First-principles data

Calculations on SiMe3(NH2) adsorbed on α-cristobalite SiO2(101) with 4.9 single silanols per nm² (coverage 0.61 per nm², intact) with rev-vdW-DF2//r2SCAN+rVV10 (remark: the same calculation in r2SCAN+rVV10 missed its lab check) yield an E_slab+ads − E_slab − E_ads,free of -0.84 eV.
Calculations on TaCl5/Si(110):H, with each top-layer Si bonded to a single H (coverage 0.80 per nm², intact) with r2SCAN+rVV10 (remark: not checked against measurements) yield an E_slab+ads − E_slab − E_ads,free of -0.46 eV.